Crystal; System; Functional; Remark; Result
ZrO2:Lu,Nb (6.25 and 6.25 cat%, respectively) in the monoclinic P21/c phase; zero external stress, random alloy modelled by one Zr28Lu2Nb2O64 SQS; r2SCAN+rVV10; -; "mean Bader charge on Lu atoms 2.21 e; mean Bader charge on Zr atoms 2.68 e; mean Bader charge on Nb atoms 2.88 e; mean Bader charge on O atoms -1.33 e"
lutetium-doped Hf0.5Zr0.5O2 in the polar Pca2_1 phase, Lu on 12.5% of cation sites with compensating V_O on 3.12% of O sites; zero external stress, random alloy modelled by one Hf14Zr14Lu4O62 SQS; r2SCAN+rVV10; -; "mean Bader charge on Lu atoms 2.22 e; mean Bader charge on Hf atoms 2.72 e; mean Bader charge on Zr atoms 2.68 e; mean Bader charge on O atoms -1.36 e"
tetragonal (P42/nmc) Hf0.5Zr0.5O2 co-doped with 3.12 at.% Lu and 3.12 at.% Ta (cation basis); zero external stress, random alloy modelled by one Hf15Zr15LuTaO64 SQS; r2SCAN+rVV10; -; "mean Bader charge on Lu atoms 2.23 e; mean Bader charge on Hf atoms 2.74 e; mean Bader charge on Zr atoms 2.70 e; mean Bader charge on Ta atoms 3.01 e; mean Bader charge on O atoms -1.36 e"
tetragonal (P42/nmc) HfO2 co-doped with 6.25 at.% Lu and 6.25 at.% Ta (cation basis); zero external stress, random alloy modelled by one Hf28Lu2Ta2O64 SQS; r2SCAN+rVV10; the tetragonal cell is distorted, and is tetragonal only on average; "mean Bader charge on Lu atoms 2.24 e; mean Bader charge on Hf atoms 2.74 e; mean Bader charge on Ta atoms 3.01 e; mean Bader charge on O atoms -1.36 e"